Simulation summary

Crystal  Symmetry  System  Method  Remark  Result  lab value
indium  I4/mmm  -  r2SCAN  not checked against measurements  electron-phonon mass enhancement parameter λ 1.16; a-axis transport EPC constant 0.950; transport electron-phonon coupling constant λtr along c 1.09; logarithmic mean phonon energy, ω_log 4.92 meV  electron–phonon coupling constant 0.834 (fct, tunnelling spectroscopy)
InGaZnO4  P2/m  vacancy of Ga next to interstitial H, with its cations ordered, net spin 0 μB at charge 0 and 1 μB at charge -1, in a metastable form at charge 0  HSE06  one charge is never the lowest (negative U); a lower electronic state was found; one charge would lose its carrier to a band; such energies were too low in their lab check  photon energy of vertical emission on electron capture at charge 0, if radiative 2.42 eV; Franck-Condon photoionization energy for hole release from charge 0 0.60 eV  -
reaction Rh(CH2CHCHCH2)Cp(g) + 9/2 N2H4(g) → Rh(s) + 9 HCN(g) + 10 H2(g)  -  -  ωB97M-V with measured sublimation enthalpies  this method missed its lab check  enthalpy of reaction at 298 K 6.07 eV  -
gas-phase ion-pair dissociation e⁻ + IrOI → IrO⁺ + I⁻ + e⁻  -  -  B2GP-PLYP-D3(BJ)//ωB97X-D3(BJ)  not checked against measurements; a ground state's spin is unsure  thermodynamic threshold (T = 0 K) 9.44 eV  -
atomic carbon adsorbed on ruthenium (0001) with oxygen preadsorbed at 11.8 atoms/nm²  -  cell cross-section 1.02 nm^2  optB88-vdW//rev-vdW-DF2  the same calculation in rev-vdW-DF2 missed its lab check on clean surfaces  E_form using CH₄ gas and H₂ gas as references 2.81 eV; change in adsorbate binding energy from the clean surface (positive = weakened, negative = strengthened) 1.66 eV  -
clean GaN(101̄0) with adsorbed TiCl₄  -  coverage 1.01 × 10¹⁴ cm⁻², molecular state  r²SCAN+rVV10  not checked against measurements; partly dissociated, with a bond stretched by over 18%  electronic adsorption energy ΔE_ads, exothermic negative -3.51 eV  -
dissociative ionization of gaseous S(O)H into SO + H⁺ + 2 e⁻ by electron impact  -  -  r²SCAN-D4//ωB97X-D3(BJ)  not checked against measurements  thermodynamic threshold (T = 0 K) 16.02 eV  -
tungsten disilicide  I4/mmm  C11b phase, pure shear stress on the (001) plane in the [110] direction  r2SCAN  -  d_min(Si–Si) at peak stress (neighbor pairs of the unstrained lattice) 2.36 Å; length of the longest original Si–Si bond at the stress maximum 3.11 Å; d_min(W–Si) at peak stress (neighbor pairs of the unstrained lattice) 2.42 Å; length of the longest original W–Si bond at the stress maximum 3.00 Å  -
dissociation of adsorbed MoO₂(NH₃)Br₂ into adsorbed MoO₂(NH₃)Br and Br on Mo/N-terminated β-Mo₂N(001)  -  -  harmonic transition-state theory on r²SCAN+rVV10//rev-vdW-DF2  the same calculation in rev-vdW-DF2 missed its lab check on barriers; further bonds break past the saddle  log10 k_fwd (s⁻¹) at 200 °C 8.3; log10 k_fwd (s⁻¹) at 300 °C 9.2; log10 k_fwd (s⁻¹) at 400 °C 9.8; 300 °C reverse rate constant per site at unit coverages, log10(k/s⁻¹) 9.2  -
ionization equilibrium [Ru(C₃H₂O₄)(H₂O)₄]⁺ ⇌ H⁺ + [Ru(C₃H₂O₄)(OH)(H₂O)₃] in aqueous media  -  ligand, in any protonation state: malonate  r²SCAN-D4/SMD//B3LYP-D4 with 12 explicit outer waters  the same calculation in ωB97M-V/SMD missed its lab check; the method's mean absolute error on like measurements is 2.6 log units  dissociation constant (pKa, 25 °C) 3.7  -
single Mg atom on freestanding 1H-MoSe₂ monolayer with two adjacent Se column vacancies (four Se atoms missing)  -  -  r²SCAN+rVV10  this method missed its lab check  binding energy at the global-minimum site with respect to the free atom, positive if bound 2.43 eV; ETS − E_free atom for penetration through the sheet -1.78 eV; energy change on moving one Mg atom from the bulk to its most stable site -0.62 eV; energy of the penetration transition state referenced to bulk Mg 0.03 eV; most favorable site energy, adatom on the perfect sheet as reference -2.00 eV; relative energy of the pass-through transition state (zero: adatom on pristine sheet) -1.36 eV  -
reaction Ni(iPr-amd)* → Ni* + iPr-amd* on Si-terminated NiSi2(111)  -  iPr-amd: N,N'-diisopropylacetamidinate  harmonic transition-state theory on optB88-vdW//rev-vdW-DF2  the same calculation in rev-vdW-DF2 missed its lab check on barriers; the surface itself rearranges; the barrier may be too low, as DFT didn't follow the whole path  log10 k_fwd (s⁻¹) at 200 °C -2.0; log10 k_fwd (s⁻¹) at 300 °C 0.6; log10 k_fwd (s⁻¹) at 400 °C 2.5; 300 °C reverse rate constant per site at unit coverages, log10(k/s⁻¹) 5.1  -
overall reaction Mo(PF₃)₆(g) + 18 CH₃CH₂OH(g) → Mo(s) + 18 CH₃CHO(g) + 6 PH₃(g) + 18 HF(g)  -  -  optB88-vdW//rev-vdW-DF2  this method missed its lab check, putting depositions too far uphill  ZPE-uncorrected reaction energy (electronic energies only) 27.52 eV; ΔG at 200 °C with each gas at 1 bar 6.78 eV; ΔG at 300 °C with each gas at 1 bar 3.22 eV; ΔG at 400 °C with each gas at 1 bar -0.35 eV  -
diamond cubic silicon  -  substitutional yttrium, charge 0, spin 1/2, about C1 symmetry, nucleus: Y with 6 Si at 2.70 to 3.31 Å, part of the defect, 2.8 Å from the atom with the most spin  DD-PBE0 on HSE06 geometries  sensitive to the k-mesh; the isotropic part lacks core polarization  A_iso(⁸⁹Y) -1.93 MHz; ⁸⁹Y dipolar hyperfine coupling constant T (A∥ = A_iso + 2T) -5.62 MHz  -
YRh2Si  P63/mmc  r2SCAN structure  r²SCAN + Boltzmann transport with a constant mean free path  not checked against measurements  transverse ordinary magnetoresistance Δρ/ρ0 (three-axis mean, B × mean free path = 100 T·nm) 5.9 %; transverse ordinary magnetoresistance Δρ/ρ0 (three-axis mean, B × mean free path = 1000 T·nm) 93 %; longitudinal orbital magnetoresistance Δρ/ρ at Bℓ = 100 T nm, averaged over three axes 3.0 %; longitudinal orbital magnetoresistance Δρ/ρ at Bℓ = 1000 T nm, averaged over three axes 29 %  -
hydroxylated monoclinic ZrO₂ (1̄11) surface with a bridging OH density of 4.5 nm⁻²  -  reaction HfI4 → HfI3* + I*, 1.33 nm² slab cell, gas phase at 10 Pa  transition-state theory on optB88-vdW//r²SCAN+rVV10  r2SCAN+rVV10 missed its lab check on sticking probabilities; includes a rearrangement of the surface  Arrhenius activation energy at 250 °C, relative to the adsorbed state 0.41 eV; log k (base 10, k in s⁻¹) for the surface reaction from the adsorbed state at 250 °C 8.4; log10 of the forward turnover frequency in s⁻¹ at 250 °C, neglecting the reverse reaction 3.9  -